Simulation summary

Within DFT (PBE), PtNiGa2 (P4/mmm) (remark: doubtful: it includes the strain energy of another functional's geometry) is found to have an E$_{form}$ of -0.40 eV atom⁻¹.

Within DFT (PBEsol), InB$_{2}$P$_{3}$ (Imm2) is found to have an a-axis lattice constant of 3.411 Å, a lattice parameter b of 10.45 Å, a cell length c of 5.085 Å, a D$_{calc}$ of 4.202 g/cm³, a ⟨d$_{NN}$⟩ of 2.066 Å and a minimum distance between any two atoms of 1.985 Å.